Computed values

## Hg3S2Se (space group Cc), (010) surface, 19.0 Å film
HSE06 results
theoretical minimum direct band gap: 0.789 eV

## bismuth trifluoride (BiF$_3$) (space group Cmcm), (100) facet, d$_{slab}$ = 9.5 Å
HSE06 results
theoretical minimum direct band gap: 6.092 eV

## Pb5SnSe6 (space group Amm2)
LDA results
theoretical minimum direct band gap: 0.669 eV

## TlCdSbBr$_6$ (space group P312)
rev-vdW-DF2 results
theoretical minimum direct band gap: 2.677 eV

## Mg$_2$CdZn$_2$S$_5$ (space group I$\bar{4}$m2), (100) facet, d$_{slab}$ = 5.9 Å
HSE06 results
theoretical minimum direct band gap: 3.379 eV

## ordered Cd$_{0.6}$Zn$_{0.4}$S, thin (100)-oriented layer, ≈8-Å-thick layer, film plane {110} in the underlying cubic frame, outermost S exchanged for O
HSE06 results
theoretical minimum direct band gap: 2.034 eV

## ordered Hg$_{0.8}$Zn$_{0.2}$S (space group I$\bar{4}$m2), (100) facet, d$_{slab}$ = 6.1 Å
HSE12 results
theoretical minimum direct band gap: 2.179 eV

## BiGaO$_3$ (space group Pmc2$_1$), (010) facet, d$_{slab}$ = 5.9 Å
HISS results
theoretical minimum direct band gap: 3.736 eV

## InAl$_2$NAs$_2$, thin (11$\bar{2}$0)-oriented layer, roughly 8 angstroms thick, using the ordered phase's crystallographic axes
HISS results
theoretical minimum direct band gap: 2.006 eV

## Ba$_4$PBiO (space group I4mm)
r²SCAN results
theoretical minimum direct band gap: 0.897 eV

## YbCoO$_3$ (space group Pnma), (100) facet, d$_{slab}$ = 10.8 Å
PBEsol results
remark: doubtful: the gap is so narrow that the bands may be crossed or inverted; 4f levels left out
theoretical minimum direct band gap: 0.064 eV

## CsO$_2$Cl (space group Cmcm)
HSE06 results
theoretical minimum direct band gap: 4.538 eV

## CsZnInP$_2$ (space group C2/m)
LDA results
theoretical minimum direct band gap: 0.725 eV

## ordered InP$_{0.5}$As$_{0.5}$ (space group Pca2$_1$), (110) facet, d$_{slab}$ = 10.3 Å
HSE06 results
theoretical minimum direct band gap: 0.662 eV

## magnesium acetylide (MgC$_2$), thin (110)-oriented layer, thickness of about 14 Å, with substitution of the outermost C by Ge
HSEsol results
theoretical minimum direct band gap: 2.816 eV

## SrHgO$_2$, thin (11$\bar{2}$0)-oriented layer, thickness of about 12 Å, with substitution of the outermost Hg by Zn
HSE06 results
theoretical minimum direct band gap: 3.908 eV

## Li3AcBi2 (space group P-3m1), (11-20) surface, 4.8 Å film
HSE06 results
theoretical minimum direct band gap: 1.525 eV

## SrHN (space group Cmcm), (001) facet, d$_{slab}$ = 13.6 Å
LDA results
theoretical minimum direct band gap: 1.411 eV

## MgAgCl$_3$ (space group R$\bar{3}$), (11$\bar{2}$0) facet, d$_{slab}$ = 6.5 Å
HSE06 results
theoretical minimum direct band gap: 4.655 eV

## Sr$_4$PbS$_5$ (space group I4/mmm), (100) facet, d$_{slab}$ = 6.3 Å
HISS results
theoretical minimum direct band gap: 1.257 eV

## strontium hydride fluoride (SrHF) (space group P4/nmm), (101) facet, d$_{slab}$ = 13.3 Å
HSE06 results
theoretical minimum direct band gap: 4.190 eV

## Ba$_2$MgH$_6$ (space group Fm$\bar{3}$m), (111) facet, d$_{slab}$ = 18.4 Å
HSE06 results
theoretical minimum direct band gap: 3.562 eV

## In2SSeTe (space group Cm), sheet, 2 layers
TASK results
remark: doubtful: the gap is so narrow that the bands may be crossed or inverted
theoretical minimum direct band gap: 0.427 eV

## AgGaOS (space group P2$_1$/c)
HSE06 results
theoretical minimum direct band gap: 1.766 eV